| formula | symmetry | case | method | result |
|---|---|---|---|---|
| HfPt5Al | P4/mmm | Pd substituting for Pt (11-fold site), 1 in 20 | DFT-LDA | electronic DOS in a window of about ±0.4 eV centered on the Fermi energy 0.366 states/eV per atom |
| rhombohedral Ba2Mg17 | R-3m, No. 166 | neutral missing Mg atom (v(Mg)) (10-fold site), 38-atom cell | PBEsol+D3(BJ) | electronic DOS in a window of about ±0.4 eV centered on the Fermi energy 0.547 states/eV per atom |
| trigonal AsIn4N2P | P3m1, No. 156 | - | SOGGA11 | electronic DOS in a window of about ±0.4 eV centered on the Fermi energy 0.091 states/eV per atom |
| cubic Ba2CaFeO6 | Fm-3m, No. 225 | neutral missing Ba atom (v(Ba)), 30-atom cell | DFT (PBEsol) | electronic DOS in a window of about ±0.4 eV centered on the Fermi energy 0.546 states/eV per atom; spin polarisation in the vicinity of the Fermi level -57.25 %; total spin moment per cell 14 μ_B; largest atomic spin magnetic moment 2.189 μ_B |
| tetragonal Ga3PdPt4Sr2 | P-4m2, No. 115 | neutral missing Sr atom (v(Sr)), 30-atom cell | DFT (r2SCAN) | electronic DOS in a window of about ±0.4 eV centered on the Fermi energy 0.380 states/eV per atom |
| tetragonal Al5BaSc4 | P4/mmm, No. 123 | - | hybrid DFT (HSE06) | electronic DOS in a window of about ±0.4 eV centered on the Fermi energy 0.440 states/eV per atom |
| tetragonal Ni2Si2Ti | I4/mmm, No. 139 | Al on the Si site (Al(Si)), 25% Al | TPSS | electronic DOS in a window of about ±0.4 eV centered on the Fermi energy 0.727 states/eV per atom |
| tetragonal CoO4Pt | I4_1md, No. 109 | Fe on the Co site (Fe(Co)), 1 in 4 | PBEsol+U | electronic DOS in a window of about ±0.4 eV centered on the Fermi energy 0.446 states/eV per atom; spin polarisation in the vicinity of the Fermi level 10.65 %; total spin moment per cell 11.48 μ_B; largest atomic spin magnetic moment 4.087 μ_B |
| monoclinic AsP2SeY4 | P2/m, No. 10 | S on the Se site (S(Se)), 1 in 4 | DFT (PBEsol) | electronic DOS in a window of about ±0.4 eV centered on the Fermi energy 0.224 states/eV per atom |
| monoclinic NbS7SeW3 | Cm, No. 8 | Cl on the S site (Cl(S)) (site 4 of 7), 1 in 14 | rVV10 | electronic DOS in a window of about ±0.4 eV centered on the Fermi energy 0.201 states/eV per atom |
| rhombohedral Al4IrPd3 | R3, No. 146 | In on the Al site (In(Al)) (next to 6 Al, 2 Ir and 5 Pd), 1 in 16 | hybrid DFT (HSE06) | electronic DOS in a window of about ±0.4 eV centered on the Fermi energy 0.316 states/eV per atom |
| triclinic In4Si | P-1, No. 2 | - | DFT (PBEsol) | electronic DOS in a window of about ±0.4 eV centered on the Fermi energy 0.411 states/eV per atom |